Relaxed structures from a DFT study of Cu on Cd's site in CdTe (F-43m)

They can include metastable forms and reference structures, such as a clean host or a free molecule. Learned potentials proposed many of the starting structures, and made any amorphous part.

A periodic cell (Cd127CuTe128, net moment 1 μB), relaxed in HSE06:
256
Lattice="-13.1276 13.1276 13.1276 13.1276 -13.1276 13.1276 13.1276 13.1276 -13.1276" pbc="T T T"
Te 11.58 14.59 -11.575
Cd 13.14 9.945 -9.897
Cd 9.855 13.139 -9.856
Te 8.201 8.21 -8.202
Te 14.754 8.259 -8.241
Te 11.478 11.497 -8.193
Te 8.206 14.763 -8.206
Cd 6.562 6.563 -6.563
Cd 13.13 6.598 -6.589
Cd 9.841 9.849 -6.557
Cd 6.56 13.126 -6.561
Cd 9.846 16.404 -6.565
Te 8.203 4.921 -4.923
Te 14.763 4.943 -4.941
Te 4.912 8.187 -4.913
Te 11.486 8.209 -4.92
Te 8.195 11.484 -4.914
Te 4.919 14.773 -4.919
Te 11.482 14.767 -4.913
Cd 3.275 6.534 -3.275
Cd 9.844 6.563 -3.282
Cd 16.409 6.565 -3.284
Cd 6.554 9.836 -3.277
Cd 13.127 9.849 -3.275
Cd 3.278 13.128 -3.279
Cd 9.837 13.129 -3.275
Cd 6.554 16.421 -3.278
Cd 3.268 19.727 -3.27
Te 4.888 4.871 -1.628
Te 11.489 4.923 -1.644
Te 18.047 4.918 -1.641
Te 1.637 8.184 -1.637
Te 8.187 8.185 -1.636
Te 14.771 8.204 -1.638
Te 4.914 11.481 -1.638
Te 11.478 11.484 -1.635
Te 1.639 14.774 -1.639
Te 8.193 14.774 -1.638
Te 4.911 18.071 -1.64
Cd 6.574 0 0
Cd 13.127 0 0
Cd 19.681 0 0
Cd 3.233 3.184 -0.016
Cd 23.025 3.181 0.016
Cd 9.852 3.279 0
Cd 16.403 3.279 0
Cd 0 6.53 0
Cd 6.539 6.531 -0.003
Cd 19.717 6.529 0.003
Cd 13.127 6.564 0
Cd 3.275 9.833 0
Cd 9.831 9.836 -0.002
Cd -0.001 13.128 0
Cd 6.553 13.128 0
Cd 3.275 16.422 0
Cd 9.831 16.42 0.003
Cd -0.001 19.725 0
Te 1.548 -1.462 1.549
Te 8.214 -1.64 1.644
Te 14.762 -1.644 1.649
Te 21.32 -1.632 1.648
Te 4.935 1.632 1.648
Te 11.492 1.643 1.649
Te 18.04 1.639 1.644
Te 1.632 4.872 1.632
Te 8.208 4.919 1.641
Te 14.766 4.923 1.643
Te 21.368 4.868 1.628
Te -1.637 8.184 1.637
Te 4.912 8.185 1.64
Te 11.484 8.205 1.638
Te 18.068 8.184 1.636
Te 1.639 11.481 1.639
Te 8.193 11.481 1.638
Te -1.64 14.774 1.639
Te 4.914 14.775 1.638
Te 11.478 14.771 1.635
Te 1.636 18.071 1.637
Te -1.633 21.384 1.631
Cd -0.015 3.184 3.232
Cd 6.562 -3.276 3.281
Cd 13.13 -3.292 3.296
Cd 19.684 -3.279 3.286
Cd 3.271 -0.01 3.271
Cd 9.852 -0.001 3.29
Cd 16.402 0.001 3.29
Cd 6.571 3.279 3.286
Cd 13.125 3.292 3.296
Cd 19.692 3.276 3.281
Cd -3.275 6.534 3.275
Cd 3.269 6.529 3.269
Cd 9.846 6.565 3.283
Cd 16.411 6.563 3.282
Cd -0.001 9.833 3.275
Cd 6.554 9.835 3.277
Cd 13.127 9.849 3.276
Cd -3.279 13.128 3.279
Cd 3.278 13.127 3.279
Cd 9.837 13.127 3.275
Cd 0 16.422 3.275
Cd 6.554 16.42 3.277
Cd -3.27 19.727 3.269
Cd 3.274 19.722 3.274
Te 8.202 -4.921 4.922
Te 14.763 -4.943 4.941
Te 4.92 -1.635 4.921
Te 11.489 -1.647 4.934
Te 18.041 -1.644 4.932
Te 1.648 1.631 4.935
Te 8.214 1.644 4.932
Te 14.765 1.646 4.934
Te -1.628 4.87 4.888
Te 4.925 4.917 4.926
Te 11.491 4.942 4.94
Te 18.052 4.921 4.922
Te -4.913 8.187 4.913
Te 1.639 8.185 4.912
Te 8.205 8.207 4.924
Te 14.769 8.209 4.919
Te -1.639 11.481 4.915
Te 4.919 11.482 4.919
Te 11.483 11.488 4.913
Te -4.92 14.773 4.919
Te 1.638 14.775 4.915
Te 8.195 14.772 4.914
Te -1.64 18.071 4.912
Te 4.912 18.069 4.913
Cd -0.004 6.53 6.539
Cd 6.563 -6.563 6.563
Cd 3.28 -3.276 6.562
Cd 9.849 -3.293 6.573
Cd 16.404 -3.292 6.573
Cd 0 0 6.574
Cd 6.566 0.001 6.566
Cd 13.127 0 6.573
Cd 3.286 3.279 6.571
Cd 9.85 3.292 6.573
Cd 16.405 3.293 6.573
Cd -6.563 6.563 6.563
Cd 6.564 6.565 6.565
Cd 13.124 6.597 6.588
Cd -3.277 9.836 6.554
Cd 3.277 9.835 6.554
Cd 9.846 9.851 6.564
Cd -6.561 13.126 6.561
Cd 0 13.128 6.554
Cd 6.56 13.129 6.561
Cd -3.278 16.421 6.554
Cd 3.277 16.42 6.554
Cd 9.842 16.405 6.558
Te 4.922 -4.921 8.203
Te 11.487 -4.943 8.215
Te 1.644 -1.64 8.214
Te 8.207 -1.646 8.208
Te 14.765 -1.647 8.213
Te 4.931 1.643 8.214
Te 11.489 1.646 8.213
Te -4.923 4.921 8.203
Te 1.641 4.919 8.208
Te 8.214 4.94 8.214
Te 14.767 4.943 8.215
Te -8.202 8.211 8.202
Te -1.637 8.185 8.187
Te 4.923 8.207 8.205
Te 11.499 8.257 8.239
Te -4.914 11.484 8.195
Te 1.637 11.481 8.194
Te 8.205 11.492 8.206
Te -8.206 14.763 8.206
Te -1.638 14.774 8.194
Te 4.913 14.772 8.196
Te 11.479 14.758 8.195
Te 8.202 18.044 8.202
Cd 9.848 -0.001 9.849
Cd -3.282 6.563 9.844
Cd 3.283 6.565 9.846
Cd -6.557 9.849 9.842
Cd -0.003 9.836 9.832
Cd 6.564 9.851 9.846
Cd -3.275 13.129 9.837
Cd 3.274 13.127 9.837
Cd -6.565 16.404 9.846
Cd 0.002 16.42 9.831
Cd 6.557 16.405 9.842
Cd 9.858 -6.6 9.859
Cd 6.573 -3.294 9.85
Cd 13.127 -3.295 9.852
Cd 3.29 -0.001 9.853
Cd 0 3.279 9.852
Cd 6.572 3.292 9.851
Cd 13.127 3.295 9.852
Cd 9.852 6.593 9.852
Cd 13.109 9.944 9.895
Cd -9.856 13.14 9.855
Cd 9.855 13.114 9.855
Te 11.497 -8.257 11.497
Te 8.215 -4.944 11.488
Te 4.933 -1.647 11.49
Te 11.488 -1.647 11.488
Te 1.648 1.643 11.492
Te 8.212 1.646 11.489
Te -1.644 4.923 11.489
Te 4.939 4.942 11.491
Te 11.49 4.943 11.49
Te -4.92 8.209 11.486
Te 1.638 8.205 11.484
Te 8.238 8.256 11.499
Te 14.757 8.256 11.495
Te -8.194 11.497 11.479
Te -1.636 11.484 11.479
Te 4.913 11.488 11.483
Te -4.913 14.767 11.483
Te 1.635 14.771 11.479
Te 8.194 14.758 11.48
Te 11.577 11.662 11.578
Te -11.576 14.592 11.58
Cu 13.126 -13.126 13.125
Cd 3.296 -3.293 13.13
Cd 9.852 -3.295 13.128
Cd -0.001 0 13.128
Cd 6.573 0 13.128
Cd 3.295 3.292 13.125
Cd 9.851 3.295 13.127
Cd -6.59 6.599 13.131
Cd -0.001 6.564 13.128
Cd 6.587 6.597 13.124
Cd -3.276 9.849 13.127
Cd 3.275 9.849 13.128
Cd -9.898 9.946 13.14
Cd 9.894 9.943 13.11
Te 1.648 -1.644 14.763
Te 8.212 -1.647 14.766
Te 4.933 1.646 14.765
Te -4.942 4.943 14.764
Te 1.643 4.923 14.766
Te 8.214 4.943 14.767
Te -1.639 8.205 14.771
Te 4.919 8.209 14.769
Te -8.242 8.26 14.754
Cd 6.573 -3.292 16.405
Cd 3.29 0.001 16.403
Cd -0.001 3.279 16.403
Cd 6.572 3.293 16.405
Cd -3.284 6.565 16.41
Cd 3.281 6.563 16.411
Te 4.932 -1.644 18.041
Te 1.644 1.639 18.041
Te -1.642 4.918 18.048
Te 4.922 4.921 18.052
Cd 3.285 -3.279 19.685
Cd 0 0 19.681
Cd 3.281 3.276 19.692
Cd 0.003 6.53 19.717
Te 1.648 -1.631 21.321
Te 1.628 4.869 21.368
Cd 0.016 3.182 23.025

A periodic cell (Cd127CuTe128, charge -1), relaxed in HSE06:
256
Lattice="-13.1276 13.1276 13.1276 13.1276 -13.1276 13.1276 13.1276 13.1276 -13.1276" pbc="T T T"
Cu 13.125 13.127 -13.126
Cd 13.172 9.911 -9.914
Cd 9.913 13.171 -9.914
Te 8.206 8.206 -8.206
Te 14.758 8.226 -8.226
Te 11.489 11.488 -8.224
Te 8.226 14.757 -8.227
Cd 6.566 6.566 -6.567
Cd 13.132 6.58 -6.58
Cd 9.858 9.858 -6.582
Cd 6.58 13.132 -6.58
Te 8.2 4.921 -4.921
Te 14.766 4.929 -4.93
Te 4.92 8.2 -4.921
Te 11.485 8.207 -4.926
Te 8.207 11.485 -4.927
Te 4.929 14.767 -4.93
Cd 6.549 3.281 -3.28
Cd 13.129 3.286 -3.286
Cd 19.709 3.27 -3.269
Cd 3.28 6.549 -3.28
Cd 9.844 6.565 -3.286
Cd 16.413 6.562 -3.283
Cd 6.565 9.844 -3.286
Cd 13.129 9.848 -3.288
Cd 3.286 13.129 -3.286
Cd 9.848 13.13 -3.288
Cd 6.562 16.414 -3.284
Cd 3.269 19.709 -3.269
Te 8.198 1.64 -1.639
Te 14.768 1.642 -1.642
Te 21.351 1.638 -1.638
Te 4.901 4.902 -1.631
Te 11.485 4.923 -1.641
Te 18.053 4.921 -1.642
Te 1.639 8.2 -1.64
Te 8.198 8.198 -1.64
Te 14.769 8.205 -1.642
Te 4.923 11.485 -1.642
Te 11.485 11.485 -1.641
Te 1.642 14.768 -1.642
Te 8.204 14.769 -1.642
Te 4.92 18.054 -1.643
Te 1.638 21.35 -1.638
Te 1.522 1.524 -1.523
Cd 6.538 0 0.001
Cd 13.127 0 0
Cd 19.716 0 0
Cd 3.213 3.215 -0.046
Cd 9.839 3.28 -0.002
Cd 16.415 3.28 0.002
Cd 0 6.54 0
Cd 6.547 6.547 -0.005
Cd 13.127 6.564 0
Cd 3.28 9.839 -0.002
Cd 9.841 9.841 -0.002
Cd 0 13.127 0.001
Cd 6.564 13.127 0
Cd 3.28 16.415 0.002
Cd 0 19.715 0
Te 1.523 -1.525 1.524
Te -1.526 1.525 1.524
Te 8.198 -1.64 1.64
Te 14.768 -1.642 1.642
Te 21.35 -1.64 1.638
Te 4.903 1.639 1.638
Te 11.486 1.643 1.643
Te 18.056 1.639 1.64
Te 1.639 4.906 1.638
Te 8.201 4.921 1.642
Te 14.769 4.923 1.642
Te -1.64 8.2 1.639
Te 4.921 8.201 1.643
Te 11.486 8.205 1.642
Te 1.643 11.486 1.643
Te 8.205 11.486 1.642
Te -1.642 14.768 1.643
Te 4.923 14.769 1.642
Te 1.64 18.055 1.64
Te -1.639 21.349 1.638
Cd 3.214 -0.045 3.214
Cd -0.044 3.215 3.214
Cd 6.548 -3.28 3.281
Cd 13.129 -3.286 3.286
Cd 19.708 -3.27 3.27
Cd 9.839 -0.002 3.28
Cd 16.415 0.002 3.28
Cd 6.545 3.27 3.269
Cd 13.125 3.286 3.286
Cd 19.707 3.28 3.28
Cd -3.281 6.55 3.28
Cd 3.27 6.546 3.269
Cd 9.841 6.563 3.284
Cd 16.41 6.565 3.286
Cd -0.002 9.839 3.28
Cd 6.563 9.842 3.283
Cd 13.125 9.848 3.289
Cd -3.286 13.129 3.286
Cd 3.286 13.125 3.287
Cd 9.848 13.126 3.289
Cd 0.002 16.415 3.28
Cd 6.565 16.41 3.286
Cd -3.27 19.708 3.27
Cd 3.28 19.706 3.28
Te 8.2 -4.921 4.921
Te 14.766 -4.93 4.93
Te 4.901 -1.63 4.902
Te 11.485 -1.642 4.923
Te 18.054 -1.643 4.921
Te 1.639 1.639 4.904
Te 8.201 1.642 4.92
Te 14.769 1.642 4.923
Te -1.63 4.902 4.9
Te 4.921 4.921 4.922
Te 11.488 4.93 4.93
Te 18.055 4.921 4.92
Te -4.921 8.201 4.921
Te 1.643 8.201 4.921
Te 8.207 8.207 4.928
Te 14.77 8.207 4.927
Te -1.642 11.485 4.923
Te 4.93 11.488 4.931
Te 11.488 11.489 4.93
Te -4.93 14.766 4.93
Te 1.641 14.769 4.923
Te 8.207 14.77 4.927
Te -1.643 18.053 4.921
Te 4.92 18.054 4.921
Cd 3.28 -3.281 6.548
Cd 0 0 6.537
Cd 6.548 -0.005 6.548
Cd -3.28 3.28 6.547
Cd 3.269 3.269 6.546
Cd -0.005 6.547 6.547
Cd 6.566 -6.567 6.567
Cd 13.132 -6.58 6.581
Cd 9.844 -3.286 6.565
Cd 16.413 -3.283 6.562
Cd 13.127 0 6.563
Cd 9.841 3.283 6.562
Cd 16.411 3.286 6.565
Cd -6.567 6.567 6.567
Cd 6.561 6.561 6.561
Cd 13.122 6.581 6.581
Cd -3.287 9.845 6.566
Cd 3.283 9.842 6.563
Cd 9.847 9.848 6.58
Cd -6.581 13.133 6.581
Cd 0 13.127 6.564
Cd 6.58 13.123 6.581
Cd -3.283 16.413 6.563
Cd 3.286 16.41 6.565
Te 8.206 -8.206 8.206
Te 14.758 -8.226 8.227
Te 4.92 -4.921 8.201
Te 11.485 -4.926 8.207
Te 1.639 -1.64 8.198
Te 8.198 -1.639 8.198
Te 14.769 -1.642 8.204
Te -1.64 1.639 8.198
Te 4.921 1.642 8.201
Te 11.486 1.642 8.204
Te -4.921 4.92 8.199
Te 1.643 4.921 8.201
Te 8.207 4.927 8.207
Te 14.77 4.927 8.207
Te -8.207 8.207 8.207
Te -1.639 8.198 8.198
Te 4.928 8.207 8.207
Te 11.497 8.226 8.227
Te -4.927 11.485 8.208
Te 1.642 11.486 8.205
Te 8.226 11.498 8.227
Te -8.227 14.759 8.227
Te -1.642 14.769 8.205
Te 4.926 14.77 8.207
Cd 6.565 -3.286 9.845
Cd 13.129 -3.287 9.848
Cd 3.279 -0.002 9.839
Cd 9.841 -0.002 9.842
Cd -0.002 3.28 9.838
Cd 6.562 3.283 9.842
Cd 13.126 3.287 9.848
Cd -3.287 6.565 9.844
Cd 3.283 6.563 9.842
Cd 9.847 6.578 9.848
Cd -0.003 9.842 9.842
Cd 6.58 9.847 9.848
Cd -3.289 13.13 9.848
Cd 3.288 13.126 9.848
Cd 13.173 -9.912 9.914
Cd 9.858 -6.581 9.859
Cd -6.582 9.858 9.859
Cd 13.083 9.913 9.913
Cd 9.913 13.082 9.913
Cd -9.914 13.173 9.914
Te 11.489 -8.223 11.49
Te 8.206 -4.926 11.486
Te 4.922 -1.642 11.486
Te 11.485 -1.641 11.485
Te 1.642 1.642 11.486
Te 8.204 1.642 11.486
Te -1.642 4.923 11.485
Te 4.929 4.93 11.489
Te 11.488 4.928 11.488
Te -4.927 8.207 11.485
Te 1.641 8.205 11.486
Te 8.227 8.225 11.498
Te -8.224 11.49 11.49
Te -1.642 11.485 11.486
Te 4.929 11.488 11.488
Te 11.603 11.602 11.604
Cd 6.58 -6.58 13.133
Cd 3.285 -3.286 13.13
Cd 9.847 -3.287 13.13
Cd 0 0 13.127
Cd 6.563 0 13.128
Cd -3.286 3.286 13.129
Cd 3.285 3.286 13.125
Cd 9.848 3.288 13.126
Cd -6.581 6.58 13.132
Cd -0.001 6.564 13.127
Cd 6.58 6.58 13.124
Cd -3.289 9.848 13.13
Cd 3.288 9.848 13.126
Cd 9.913 9.912 13.083
Cd 9.911 -9.912 13.172
Cd -9.914 9.912 13.173
Te 8.226 -8.225 14.758
Te 4.929 -4.929 14.767
Te 1.642 -1.642 14.769
Te 8.204 -1.642 14.77
Te -1.643 1.642 14.769
Te 4.922 1.642 14.77
Te -4.93 4.929 14.767
Te 1.641 4.923 14.769
Te 8.206 4.926 14.771
Te -8.226 8.226 14.758
Te -1.643 8.204 14.769
Te 4.925 8.207 14.77
Cd 6.561 -3.283 16.414
Cd 3.279 0.002 16.416
Cd 0.001 3.28 16.416
Cd 6.565 3.285 16.411
Cd -3.284 6.562 16.413
Cd 3.285 6.565 16.41
Te 4.92 -1.642 18.055
Te 1.639 1.64 18.057
Te -1.643 4.921 18.054
Te 4.92 4.92 18.055
Cd 3.269 -3.269 19.71
Cd -0.001 0.001 19.717
Cd -3.269 3.27 19.71
Cd 3.28 3.281 19.707
Te 1.638 -1.637 21.351
Te -1.638 1.639 21.353

A periodic cell (Cd127CuTe128, net moment 1 μB), relaxed in DD-r2SCAN (13.3% exact exchange):
256
Lattice="-13.0835 13.0835 13.0835 13.0835 -13.0835 13.0835 13.0835 13.0835 -13.0835" pbc="T T T"
Te 11.543 14.534 -11.541
Cd 13.096 9.916 -9.865
Cd 9.82 13.093 -9.821
Te 8.173 8.183 -8.174
Te 14.704 8.235 -8.216
Te 11.439 11.458 -8.164
Te 8.178 14.713 -8.178
Cd 13.087 6.579 -6.569
Cd 6.54 6.54 -6.541
Cd 9.807 9.815 -6.533
Cd 6.538 13.082 -6.538
Cd 9.813 16.348 -6.542
Te 8.175 4.904 -4.905
Te 14.713 4.929 -4.926
Te 4.895 8.158 -4.895
Te 11.447 8.181 -4.902
Te 8.166 11.445 -4.896
Te 4.902 14.723 -4.903
Te 11.443 14.717 -4.895
Cd 3.263 6.51 -3.263
Cd 9.811 6.54 -3.27
Cd 16.354 6.543 -3.272
Cd 6.531 9.801 -3.265
Cd 13.083 9.816 -3.263
Cd 3.267 13.084 -3.268
Cd 9.803 13.084 -3.263
Cd 6.531 16.366 -3.266
Cd 3.257 19.663 -3.257
Te 4.869 4.85 -1.621
Te 11.451 4.906 -1.638
Te 17.986 4.902 -1.636
Te 1.631 8.156 -1.631
Te 8.158 8.155 -1.63
Te 14.721 8.177 -1.632
Te 4.897 11.442 -1.632
Te 11.439 11.445 -1.629
Te 1.633 14.724 -1.634
Te 8.164 14.725 -1.632
Te 4.895 18.011 -1.634
Te 1.624 21.315 -1.626
Cu -0.001 0 0
Cd 6.553 0 0
Cd 13.083 0 0
Cd 19.613 0 0
Cd 3.219 3.168 -0.015
Cd 22.949 3.166 0.015
Cd 9.82 3.267 0.001
Cd 16.347 3.268 0
Cd 0 6.507 0.001
Cd 6.515 6.505 -0.003
Cd 13.083 6.542 0
Cd 19.652 6.504 0.004
Cd 3.264 9.799 0
Cd 9.797 9.801 -0.003
Cd -0.001 13.083 0
Cd 6.53 13.083 0
Cd 3.264 16.368 0
Cd 9.796 16.366 0.003
Cd -0.001 19.66 0
Te 1.54 -1.45 1.542
Te 8.188 -1.634 1.639
Te 14.712 -1.638 1.644
Te 21.247 -1.626 1.643
Te 4.92 1.626 1.644
Te 11.454 1.638 1.644
Te 17.978 1.634 1.639
Te 21.299 4.848 1.621
Te 1.626 4.852 1.626
Te 8.181 4.902 1.636
Te 14.716 4.906 1.638
Te -1.632 8.156 1.631
Te 4.895 8.155 1.635
Te 11.445 8.177 1.632
Te 18.009 8.155 1.63
Te 1.633 11.442 1.634
Te 8.165 11.442 1.632
Te -1.634 14.724 1.634
Te 4.897 14.725 1.633
Te 11.439 14.722 1.629
Te 1.631 18.011 1.631
Te -1.627 21.314 1.625
Cd -0.015 3.168 3.219
Cd 6.54 -3.265 3.27
Cd 13.086 -3.283 3.286
Cd 19.616 -3.268 3.276
Cd 3.262 -0.009 3.262
Cd 9.821 -0.001 3.28
Cd 16.346 0.001 3.28
Cd 6.55 3.268 3.276
Cd 13.08 3.282 3.286
Cd 19.625 3.265 3.27
Cd -3.264 6.51 3.264
Cd 3.257 6.504 3.258
Cd 9.813 6.543 3.272
Cd 16.356 6.54 3.271
Cd -0.001 9.799 3.265
Cd 6.531 9.8 3.266
Cd 13.084 9.816 3.264
Cd -3.268 13.084 3.268
Cd 3.267 13.082 3.268
Cd 9.803 13.082 3.263
Cd 0 16.368 3.264
Cd 6.531 16.365 3.266
Cd -3.258 19.663 3.258
Cd 3.263 19.657 3.263
Te 8.175 -4.904 4.905
Te 4.904 -1.629 4.905
Te 11.451 -1.642 4.918
Te 17.979 -1.639 4.917
Te 1.643 1.626 4.92
Te 8.187 1.638 4.917
Te 14.715 1.641 4.918
Te -1.622 4.849 4.869
Te 4.909 4.9 4.91
Te 11.453 4.928 4.926
Te 17.991 4.904 4.906
Te -4.896 8.158 4.896
Te 1.634 8.155 4.896
Te 8.177 8.179 4.908
Te 14.719 8.181 4.902
Te -1.633 11.442 4.898
Te 4.902 11.443 4.903
Te 11.444 11.449 4.896
Te -4.903 14.724 4.903
Te 1.632 14.725 4.898
Te 8.166 14.722 4.896
Te -1.635 18.011 4.895
Te 4.895 18.009 4.895
Cd 6.54 -6.541 6.541
Cd 3.269 -3.265 6.541
Cd 6.545 0.001 6.545
Cd -6.541 6.54 6.541
Cd -0.004 6.505 6.515
Cd 6.542 6.543 6.543
Cd -3.266 9.801 6.532
Cd 3.265 9.8 6.532
Cd 9.813 9.818 6.542
Cd -6.539 13.082 6.539
Cd 0 13.083 6.531
Cd 6.538 13.084 6.539
Cd -3.266 16.367 6.532
Cd 3.265 16.366 6.532
Cd 9.808 16.351 6.534
Cd 9.817 -3.284 6.552
Cd 16.349 -3.282 6.552
Cd 0 0 6.554
Cd 13.083 0 6.553
Cd 3.276 3.268 6.551
Cd 9.818 3.282 6.552
Cd 16.349 3.283 6.552
Cd 13.079 6.578 6.568
Te 4.905 -4.904 8.175
Te 11.449 -4.929 8.188
Te 1.639 -1.634 8.188
Te 8.18 -1.641 8.181
Te 14.715 -1.642 8.186
Te 4.916 1.638 8.188
Te 11.451 1.641 8.186
Te -4.906 4.904 8.176
Te 1.635 4.902 8.181
Te 8.187 4.925 8.188
Te 14.717 4.928 8.188
Te -8.174 8.183 8.174
Te -1.631 8.155 8.158
Te 4.907 8.179 8.178
Te 11.461 8.233 8.215
Te -4.897 11.445 8.167
Te 1.631 11.442 8.165
Te 8.177 11.453 8.178
Te -8.179 14.713 8.179
Te -1.632 14.725 8.165
Te 4.896 14.722 8.167
Te 11.44 14.708 8.165
Te 8.173 17.984 8.174
Cd 9.826 -6.58 9.826
Cd 6.551 -3.284 9.818
Cd 13.083 -3.285 9.819
Cd 3.28 -0.002 9.821
Cd 9.815 -0.001 9.816
Cd 0 3.267 9.82
Cd 6.552 3.281 9.818
Cd 13.083 3.284 9.819
Cd -3.271 6.54 9.811
Cd 3.272 6.543 9.813
Cd 9.819 6.573 9.82
Cd -6.534 9.815 9.808
Cd -0.004 9.801 9.797
Cd 6.541 9.818 9.814
Cd -9.822 13.094 9.821
Cd -3.263 13.085 9.803
Cd 3.262 13.082 9.803
Cd 9.821 13.071 9.821
Cd -6.543 16.349 9.814
Cd 0.003 16.366 9.797
Cd 6.534 16.351 9.808
Cd 13.066 9.916 9.865
Te 8.188 -4.928 11.449
Te 11.449 -1.641 11.45
Te -4.903 8.181 11.448
Te 1.632 8.177 11.445
Te -1.629 11.445 11.439
Te 4.895 11.449 11.444
Te -8.165 11.458 11.44
Te -4.896 14.717 11.444
Te 1.629 14.722 11.439
Te 8.164 14.708 11.44
Te 11.458 -8.232 11.458
Te 4.918 -1.642 11.452
Te 1.644 1.638 11.454
Te 8.185 1.641 11.451
Te -1.639 4.906 11.451
Te 4.925 4.927 11.453
Te 11.452 4.927 11.452
Te 8.214 8.233 11.462
Te 11.541 11.631 11.543
Te -11.541 14.535 11.544
Cd 3.286 -3.283 13.087
Cd 9.819 -3.285 13.084
Cd -0.001 0 13.084
Cd 6.552 0 13.084
Cd 3.286 3.282 13.08
Cd 9.819 3.284 13.083
Cd 0 6.541 13.084
Cd -6.57 6.579 13.087
Cd 6.568 6.578 13.08
Cd -3.264 9.816 13.083
Cd 3.263 9.816 13.084
Cd -9.867 9.917 13.097
Cd 9.863 9.915 13.067
Te 1.644 -1.638 14.713
Te 8.185 -1.642 14.716
Te 4.918 1.641 14.716
Te -4.927 4.928 14.714
Te 1.638 4.906 14.716
Te 8.188 4.928 14.718
Te -8.217 8.235 14.704
Te -1.633 8.177 14.722
Te 4.902 8.181 14.719
Cd 6.551 -3.282 16.349
Cd 3.28 0.001 16.346
Cd -0.001 3.267 16.347
Cd 6.551 3.283 16.35
Cd -3.273 6.543 16.354
Cd 3.27 6.54 16.356
Te 4.916 -1.639 17.98
Te 1.639 1.634 17.979
Te -1.636 4.902 17.986
Te 4.905 4.904 17.992
Te 1.63 8.155 18.009
Cd 3.275 -3.268 19.617
Cd -0.001 0 19.614
Cd 3.269 3.265 19.626
Cd 0.003 6.504 19.652
Te 1.643 -1.626 21.248
Te 1.621 4.849 21.299
Cd 0.015 3.166 22.949
